| Compound | System | Method | Remark | Result |
|---|---|---|---|---|
| amorphous ternary oxide containing indium and gallium in a mole ratio of 1 to 5 | Ga atom (bonded to 4 O; 2.76 Å from the defect) at an O vacancy holding one H (charge -1; as H on metal; the missing O was bonded to 1 In and 2 Ga; nearest metals In at 1.9 Å, Ga at 2.0 Å, Ga at 2.8 Å, Ga at 3.5 Å and Ga at 3.6 Å) | HSE06 on r2SCAN geometries | such values missed their lab check; a learned potential made the glass; it may ionize in a larger cell; metals trap two of the electrons, and in HSE06 such forms are almost never as stable as charge +1 | quadrupole coupling C_Q of ⁷¹Ga 20.2 MHz |
| amorphous ternary oxide containing gallium and zinc in a mole ratio of 2 to 1 | Ga atom (bonded to 5 O; 3.87 Å from the defect) at an O vacancy with one H 3.5 Å away (charge -1; as H on metal; the missing O was bonded to 2 Ga and 1 Zn; the metals nearest to the vacant site are Ga at 1.3 Å, Ga at 1.8 Å, Zn at 2.1 Å, Ga at 3.2 Å and Ga at 3.5 Å) | HSE06 on r2SCAN geometries | such values missed their lab check; a learned potential made the glass; metals trap two of the electrons | quadrupole coupling C_Q of ⁷¹Ga 21.1 MHz |
| In-Ga-Zn oxide (amorphous, 1:4:1 metal atomic ratio) | Ga atom (bonded to 5 O at 1.87 to 2.08 Å), pristine, quenched model 4 | HSE06 on r2SCAN geometries | such values missed their lab check; a learned potential made the glass | quadrupole coupling C_Q of ⁷¹Ga -18.6 MHz |
| amorphous Ga2O3 | Ga atom (bonded to 4 O; 3.15 Å from the defect) at an O vacancy holding one H (charge -1; as H on metal; the missing O was bonded to 3 Ga; nearest metals Ga at 1.7 Å, Ga at 1.9 Å, Ga at 2.1 Å, Ga at 3.1 Å and Ga at 3.3 Å) | HSE06 on r2SCAN geometries | such values missed their lab check; a learned potential made the glass; metals trap two of the electrons; includes a lasting rearrangement of the glass | quadrupole coupling C_Q of ⁷¹Ga 18.9 MHz |
| amorphous ternary oxide containing gallium and zinc in a mole ratio of 5 to 1 | Ga atom (bonded to 5 O at 1.82 to 2.20 Å), pristine, quenched model 4 | DFT-r2SCAN | such values missed their lab check; a learned potential made the glass | quadrupole coupling C_Q of ⁷¹Ga 23.9 MHz; field-gradient asymmetry η 0.70 |
| amorphous ternary oxide containing indium and gallium in a mole ratio of 1 to 2 | Ga atom (bonded to 5 O; 2.64 Å from the defect) at interstitial H (charge +1; as a hydroxyl; nearest metals Ga at 2.5 Å, Ga at 2.6 Å, Ga at 2.8 Å, Ga at 2.9 Å and In at 3.1 Å) | LAK on r2SCAN geometries | such values missed their lab check; a learned potential made the glass; includes a lasting rearrangement of the glass | quadrupole coupling C_Q of ⁷¹Ga 15.6 MHz |